First-principles data

At the SevenNet-l3i5 (machine-learned potential) level, Rb2Cd2OSe2 (space group C2/m) shows an enthalpy of formation of -1.00 eV/atom.
According to LDA+SOC, LaOBr (space group P4/nmm) (at 0.5 GPa) has a lowest ω_opt(Γ) (< 0 if imaginary) of 101.3 cm-1.
According to HSE06, Ti8Mo2NiPt (space group I4/mmm) has an atomic volume of 15.6 Å3/atom.
According to PBEsol, Zr2As (space group P4/nmm) has an atomic volume of 19.2 Å3/atom.
At the r2SCAN level, Mg2Ga3 (space group R-3m) (remark: without LO-TO splitting) shows an ω_max(Γ) of 276 cm-1.
According to PBEsol, Ti3MoIr2 (space group Cmmm) has a lowest ω_opt(Γ) (< 0 if imaginary) of 112.2 cm-1, an electron-phonon coupling constant λ of 0.291 and a mean free path le of conduction electrons at 300 K of 11.41 nm.
According to r2SCAN, ZrWAg (space group P4/nmm) has a density of 11.57 g/cm^3, an avg. NN distance rNN of 2.823 Å, a lattice parameter a of 3.282 Å, a unit-cell edge length c of 10.20 Å and an average distance from the W site to its 14 nearest neighbors of 3.042 Å.
At the PBEsol+SOC level, BaCdSn (space group P6_3/mmc) shows a calculated band-gap energy of 0.00 eV.
According to B3LYP+SOC, Cd2Sn2AsSb3 (space group C2) ([100] axis strained uniaxially by +1.5%) (remark: doubtful: the k-points may have missed a band edge, or a crossing of bands) has a calculated Eg (direct) of 0.379 eV.
According to PET-OMat-S+D3(BJ) (machine-learned potential), K2HfI6 (space group R-3) has an atomic volume of 40.5 Å3/atom.
At the PET-OMat-S (machine-learned potential) level, TiWGeSi3 (space group C2) shows an enthalpy of formation of -0.36 eV/atom.
According to MACE-MPA-0+D3(BJ) (machine-learned potential), K2Li4BiAs (space group Pmm2) has a bulk modulus K of 23 GPa.
At the r2SCAN level, Cu2NiCo (space group P4/mmm) shows a magnetic moment of 0.68 μB/atom.
According to HSE06, AcLaTl2SeS3 (space group Pm) has an average distance from Se to its 6 nearest neighbors of 3.178 Å and an average distance from S to its 6 nearest neighbors of 3.162 Å.
According to r2SCAN+D3(BJ)-ATM, Ag3Pt4Zn (space group I4/mmm) has a calculated band-gap energy of 0.00 eV.
At the PBEsol level, RbTlTeSe4 (space group Cm) shows a calculated band-gap energy of 0.47 eV.